At the HSE06 level, a Ba atom occupying a Cd lattice site in zincblende CdS (chemical potentials referenced to the elemental phases) (remark: not checked against measurements) shows a ΔH<sub>f</sub> (E<sub>F</sub> = E<sub>VBM</sub> + E<sub>g</sub>/2) of -1.92 eV, a lowest-formation-energy charge state at midgap of 0.00 e, a defect formation energy at the valence band maximum (q = +2) of -2.05 eV and a defect formation energy at the valence band maximum (q = 0) of -1.92 eV. According to r2SCAN+rVV10 with HSE06 band edges, a Pt atom occupying a Mg lattice site in MgZnSe<sub>2</sub> (No. 115) (ordered structure, atoms exchanged with the bulk elements) (remark: not checked against measurements) has a ΔH<sub>f</sub> (E<sub>F</sub> = E<sub>VBM</sub> + E<sub>g</sub>/2) of 4.27 eV and a lowest-formation-energy charge state at midgap of 0.00 e. At the HSE06 level, Ti at an interstitial site in alpha-MoTe<sub>2</sub> (chemical potentials referenced to the elemental phases) (remark: a lower state may be missing; a hybrid suits this metal reservoir poorly; not checked against measurements) shows a ΔH<sub>f</sub> (E<sub>F</sub> = E<sub>VBM</sub> + E<sub>g</sub>/2) of 0.25 eV, a lowest-formation-energy charge state at midgap of 0.00 e, a defect formation energy at the valence band maximum (q = +2) of -0.13 eV, a defect formation energy at the valence band maximum (q = 0) of 0.25 eV, a defect formation energy at the valence band maximum (q = -1) of 1.10 eV and a defect formation energy at the valence band maximum (q = -2) of 2.23 eV. At the rev-vdW-DF2 with HSE06 band edges level, W at an interstitial site in Ga<sub>3</sub>AlP<sub>4</sub> (No. 215) (ordered structure, atoms exchanged with the bulk elements) (remark: a lower state may be missing; not checked against measurements) shows a ΔH<sub>f</sub> (E<sub>F</sub> = E<sub>VBM</sub> + E<sub>g</sub>/2) of 4.63 eV and a lowest-formation-energy charge state at midgap of 0.00 e.